DFT results

The reaction Hf-O + CH3OH → Hf-OCH3 + H-O of one molecule with one Hf-O bond in glassy HfO₂ (at one 2.4 Å bond picked for a low transition state, with the attacked Hf bonded to 6 O, and the leaving O to 4 Hf at angles of 88°, 122° and 132° to the bond, in the product) was studied in r2SCAN+rVV10 (remark: a learned potential made the glass; other bonds change too; the attacked bond doesn't fully break), where its QTAIM charge of the attacked Hf center equals 2.64 e, its Bader charge on the leaving O atom equals -1.39 e, its net atomic charge of the molecule's O from Bader analysis equals -1.23 e and its Bader charge of the transferred hydrogen equals 0.66 e.
Within r2SCAN+rVV10, the reaction Hf-N + HF → Hf-F + H-N of one molecule with one Hf-N bond in glassy Hf₂Si₂O₅N₂ (at one 2.09 Å bond picked for a low transition state, with the attacked Hf bonded to 3 O and 3 N, and the leaving N to 1 Si and 2 Hf at angles of 111° and 122° to the bond, before the molecule comes) (remark: a learned potential made the glass) is found to have a QTAIM charge of the attacked Hf center of 2.56 e and a Bader charge on the leaving N atom of -1.89 e.